Within transition-state theory on r2SCAN+rVV10 (no better than guessing on published processes), the initial uptake of bis(tert-butylimido)bis(dimethylamido)molybdenum after the inhibitor (dimethylamino)trimethylsilane (100 Pa; a full layer wherever it stays) on bare Mo(110) versus amorphous SiO2 with 4.1 OH per nm² (precursor at 10 Pa) (remark: this method missed its lab check on sticking probabilities; first steps on ideal surfaces, not a film's selectivity; one patch of a glass that a learned potential made; the slab has a lower form; this approach missed its lab check on selectivity; uptake on Mo(110) may be too low; uptake on SiO2 is rough) is found to have a lg of the substrate-to-substrate uptake rate ratio, Mo(110) divided by SiO2, T = 150 °C of 18.7.